Cu2Ni2Nb (space group Cmcm, no. 63), (010) surface plane by RPBE (remark: on (010), C next to Cu, O to Cu and Nb) -> dissociative chemisorption energy of CO2 with fragments on neighbouring sites at the RPBE level 0.30 eV
CaBe2Ge2-type Ni2LaAs2, (112) surface plane by RPBE (remark: on (112), C next to Ni, O to La and Ni) -> dissociative chemisorption energy of CO2 with fragments on neighbouring sites at the RPBE level -0.76 eV
Cd6Ag8Pd3Ba2 (space group R-3m, no. 166), (10-11) surface plane by RPBE (remark: on (10−11), C next to Pd, O to Ag, Ba and Cd) -> dissociative chemisorption energy of CO2 with fragments on neighbouring sites at the RPBE level 0.06 eV
GaZn23Ni34NaGe5 (space group Amm2, no. 38), (100) surface plane by RPBE (remark: on the NaNi4ZnGaGe side of (100), C next to Ni, O to Ga, Na and Ni) -> dissociative chemisorption energy of CO2 with fragments on neighbouring sites at the RPBE level -0.22 eV